## step CoCl* + H* ⟶ HCl* + Co* on the mixed Co/Si-terminated CoSi2(110) slab
r2SCAN+rVV10//rev-vdW-DF2 results
remark: the same calculation in rev-vdW-DF2 missed its lab check
ΔE‡ from the separately adsorbed reactants: 0.93 eV

## diffusion of the O self-interstitial in bulk corundum Al2O3, defect charge -2
PBEsol results
remark: not checked against measurements; no finite-size charge correction
migration energy: 0.50 eV

## amorphous Ta2O5 with 4.7×10¹⁴ OH/cm², reaction Ru(EtCp)(dmpd) → Ru(EtCp)* + dmpd* (Ru(EtCp)(dmpd) = (2,4-dimethylpentadienyl)(ethylcyclopentadienyl)ruthenium), surface cell area 1.27 nm²
r2SCAN+rVV10 results
remark: one patch of a glass that a learned potential made; the slab has a lower form
Ru-O distance of the bond formed in the reaction, in the product geometry: 2.36 Å
C-Ta distance of the bond formed in the reaction, in the product geometry: 2.32 Å

## extra O atom at an interstitial site near the amorphous HfO2/amorphous In3GaZn2O8 interface, 1.0 Å into the amorphous HfO2 from interface 1, bonded to 1 In + 2 O at charge +2, bonded to 1 Hf + 1 In + 1 Zn at charge -2
HISS results
remark: one site in one model; a metastable level in HSE06; the glass itself may hold the carrier; the same calculation in HSE06 missed its lab check
(0/-1) charge transition level above the VBM of amorphous In3GaZn2O8: 2.57 eV

## Al3Sc [Pm-3m, No. 221], F bound to the Sc vacancy, F coordinated by 3 Al
r2SCAN results
F vibrational energy ħω (lowest of three modes, frozen host lattice): 27 meV
F LVM energy (middle of 3 modes, fixed host): 37 meV
highest F vibrational frequency ħω in the rigid-lattice approximation: 37 meV

## HfO2/SiO2 bilayer on (001) silicon, O atom (bonded to 2 Si at 1.59 to 1.65 Å with an angle of 157°; 2.5 Å from the defect's centre; at the Si/SiO2 interface at the channel's upper face) at interstitial H (charge +1; 0.7 Å into the Si from the Si/SiO2 interface at the channel's upper face) in a stack
HSE06 ΔSCF results
remark: atoms' shifts narrowly missed their lab check; one small model of the interface
ΔE_B(O 1s) relative to the same atom in the defect-free system: 0.86 eV

## CHCHCHCCHO* + O* → CCHCHCCHO* + OH* on Ir(111)
rev-vdW-DF2 results
remark: this method missed its lab check
ΔE‡ from the separately adsorbed reactants: 1.46 eV

## GeAsSe [Pnna, No. 52], fluorine atom occupying a selenium lattice site (FSe)
r2SCAN+rVV10 with HSE06 band edges results
remark: a charge may not be stable; such peaks were too low in GaN; this method missed its lab check on levels
PL band maximum ħω_max for radiative capture of a VBM hole in charge state 0: 0.55 eV